Calculated properties

Ir thermal ALD on Ir(211) with CpIr(cod) as precursor and NH$_{3}$ as co-reactant, doses: 10 Pa for 2 s then 100 Pa for 10 s, with 5 s purges, cod: 1,5-cyclooctadiene | a mean-field microkinetic model on r2SCAN+rVV10//rev-vdW-DF2 (worse than guessing on published processes) (remark: this model missed its lab check; every site acts as a step edge in the model; the precursor already loosens a ligand as it lands; the model has no sink for the precursor's carbon, so any that stays limits growth; near this end, the cycles swing, perhaps falsely, and their mean is taken) | lowest deposition temperature within the ALD window, scanned from 50 to 400 °C 400 °C
thermal ALD of Rh on Rh(100) from Rh(C2H4)2(acac), then H2O, doses: 10 Pa for 2 s then 100 Pa for 10 s, with 5 s purges, acac: acetylacetonate | a mean-field microkinetic model on r2SCAN+rVV10//rev-vdW-DF2 (worse than guessing on published processes) (remark: this model missed its lab check; the model has no sink for the precursor's carbon, so any that stays limits growth; saturation is unsure, as dense layers rebuild the surface) | lowest deposition temperature within the ALD window, scanned from 50 to 400 °C 250 °C